Computed values

With a test of r2SCAN's magnetic order (no splitting calculated), we obtain for Sr2YReO6 (P21/c) a mean altermagnetic splitting in HSE06 of 0.000 eV.

Calculations on iridarsenite (IrAs$_{2}$) with r2SCAN+rVV10 yield a magnetic moment of 0.00 μB per atom.